Calculated properties

1. normal Si-Si bond with an extra N atom near the interface of SiO2 on the (001) face of Si0.75Ge0.25 strained to Si, within Si0.75Ge0.25, 1.6 Å from interface no. 1: HISS (remark: one site in one model; a metastable level in HSE06; its rebonding leaves an atom further out short of a bond; the same calculation in HSE06 missed its lab check) thermodynamic charge-state transition energy (0/-1) from the valence band top of Si0.75Ge0.25 0.69 eV
2. a-InGaZnO (In:Ga:Zn = 3:2:1), In atom (with a share of the trapped electrons; neighbours O at 2.10, 2.16 and 2.29 Å; nearest metal In at 2.99 Å; 2.49 Å from the defect) at interstitial H (charge -1; as a hydroxyl; nearest metals In at 2.5 Å, In at 2.6 Å, Ga at 2.6 Å, In at 2.6 Å and In at 2.8 Å): LAK ΔSCF on r²SCAN geometries (remark: not checked against measurements; a learned potential made the glass; it may ionize in a larger cell; metals trap two of the electrons, and in HSE06 such forms are almost never as stable as charge +1; without the cell's charged background, about 0.2 eV higher per unit of positive charge) XPS chemical shift ΔE_b of the In 3d level relative to its mean in the defect-free film -0.39 eV
3. O vacancy near the interface of HfO2/SiO2 on Si(001) (model 2), d = 0.8 Å from interface 1 (upper Si(001)/a-SiO2 interface) into amorphous SiO2: HSE06 (remark: one site in one model; shallow levels aren't counted) charge state stable for all Fermi levels in the Si band gap 0.00 e
4. pristine Al(111) after an uptake of 1.2 O atoms nm⁻², recoil ejection of AlO from the surface, AlO kicked as a unit along the outward surface normal, shared ligands included, bound by 9 Al-Al and 2 O-Al bonds, Al 0.76 Å below the topmost atom, 0.83 nm² supercell, T = 0 K, one 11.1 eV recoil trajectory: r²SCAN molecular dynamics surface-normal KE of AlO at 65.92 fs 3.23 eV, surface-normal KE of AlO at 79.43 fs 2.45 eV, surface-normal KE of AlO at 97.04 fs 1.89 eV, surface-normal KE of AlO at 114.08 fs 1.69 eV
5. gaseous C6F14, name: perfluorohexane: binary-encounter-Bethe (BEB) theory on G0W0 levels//ωB97X-D3(BJ) (remark: not checked against measurements) electron collisional ionisation rate coefficient in a Maxwellian plasma with kT_e = 2 eV 3.8e-17 m³/s, electron collisional ionisation rate coefficient in a Maxwellian plasma with kT_e = 3 eV 7.2e-16 m³/s, electron collisional ionisation rate coefficient in a Maxwellian plasma with kT_e = 5 eV 9.5e-15 m³/s, electron collisional ionisation rate coefficient in a Maxwellian plasma with kT_e = 10 eV 8.6e-14 m³/s
6. cubic Y2O3 (Ia-3), N on O's site next to a vacancy of O, charge 0, spin 1/2, about C1 symmetry, nucleus: Y with 4 O at 2.19 to 2.38 Å and 1 N at 2.20 Å, 3.71 Å from the atom with the most spin: r²SCAN on HSE06 geometries (remark: hardly checked against measurements for such a metal; the orbital term is left out, and may be large; the isotropic part lacks core polarization) A_iso(⁸⁹Y) -14.6 MHz, axial component b of the ⁸⁹Y hyperfine tensor (where A∥ = a + 2b) -4.06 MHz
7. bimolecular gas-phase exchange TaF5 + BBr3 → TaBrF4 + BBr2F: ωB97X-D3(BJ) r(Ta–F) of the reacting bond in the first reactant 1.85 Å, BO_Mayer(Ta–F) of the reacting bond in reactant 1 1.07, atomic charge of Ta in the first reactant from Hirshfeld population analysis 1.04 e, d(B–Br) of the reacting bond in the second reactant 1.89 Å, MBO(B–Br) for the reacting bond in the second reactant 1.38, q(B) (Hirshfeld, second reactant) 0.09 e
8. reaction TiCpCl3* + Si* → TiCpCl2* + SiCl* on Si-terminated C54-TiSi2(111) precovered with 8.8 Si per nm², lateral cell area: 1.82 nm²: optB88-vdW//rev-vdW-DF2 (remark: the same calculation in rev-vdW-DF2 missed its lab check on clean surfaces' barriers; the saddle has no imaginary mode on a rigid slab; the surface itself rearranges; the search may have missed a lower arrangement of the layer; the clean surface's cell may differ in width; the clean surface's value is doubtful) ΔΔE_TS (covered − clean, each vs. gas phase) 0.35 eV
9. amorphous InGaZnO4 of low density (4.75 g/cm³), H atom (neighbours Zn at 1.75 Å (which has 3 O), In at 1.98 Å (4 O), In at 2.02 Å (4 O); nearest O at 2.55 and 2.61 Å) at an O vacancy holding one H (charge 0; as H on metal; the missing O was bonded to 3 In; nearest metals In at 1.8 Å, In at 2.0 Å, In at 2.2 Å, Zn at 3.1 Å and Zn at 3.3 Å): HSE06 on r²SCAN geometries (remark: not checked against measurements; a learned potential made the glass; it may ionize in a larger cell; this form is never the stable one in HSE06) ¹H isotropic hyperfine parameter a 148 MHz, ¹H hyperfine coupling tensor principal component (smallest in magnitude) 142 MHz, principal ¹H hyperfine coupling constant of intermediate magnitude 143 MHz, ¹H HFCC (largest-magnitude principal component) 159 MHz
10. the reaction SiH2I2* → SiHI2* + H* on Si-terminated CoSi2(111) precovered with 9.0 Cl per nm², 1.12 nm² cell: rev-vdW-DF2 (remark: not checked against measurements; the surface itself rearranges; may include a further rebuilding of the surface) reaction energy at infinite separation of the adsorbed species 1.11 eV
11. (111) SrF2, top Sr atom (originally bonded to 7 F) carrying 1 PMe3, A = 1.29 nm² per surface cell: r²SCAN+rVV10 Bader charge of the Sr atom 1.70 e, overall QTAIM (Bader) charge of the ligands 0.04 e, Δz of the Sr atom (positive outward) 0.06 Å, shortest Sr-surface bond distance, d_min 2.51 Å, number of bonds still linking the Sr atom to the surface 7
12. amorphous Ga-Zn-O with Ga:Zn = 1:2, Zn atom (bonded to 4 O; 3.99 Å from the defect) at an O vacancy (charge +2; the missing O was bonded to 1 Ga and 2 Zn; nearest metals Zn at 1.9 Å, Ga at 2.2 Å, Zn at 2.6 Å, Ga at 3.2 Å and Ga at 3.9 Å): r2SCAN (remark: not checked against measurements; a learned potential made the glass; includes a lasting rearrangement of the glass; without the cell's charged background, about 0.2 eV higher per unit of positive charge; with the core hole its sign may differ) initial-state Zn 1s binding energy relative to the average for zinc in the defect-free film -0.54 eV, defect-induced initial-state shift in the Zn 1s binding energy of the same atom -0.04 eV